DFT-r2SCAN predicts that TaMo8Fe (P4/m) has a density of 10.74 g/cm³, an energy relative to competing phases of 60 meV per atom, a crystal binding energy relative to isolated atoms of 5.76 eV per atom and a Fermi-level density of states of 0.47 per eV per atom. DFT-PBEsol gives a (114) slab of Sc2GaGeO2 (P-4m2) a work function of 3.2 eV.